PBEsol run on SnPb4STe4 in R-3m, -1% isotropic strain within the (10-10) plane finished: volume per atom = 30.9 Å³/atom